At the r2SCAN+D3(BJ) level, HfZrSe₂Te₂ (space group P2/m) shows a heat of formation of -1.28 eV/atom.
According to PET-OMat-S (machine-learned potential), HfZr2Ti5N4 (space group Amm2) has a heat of formation of -1.31 eV/atom.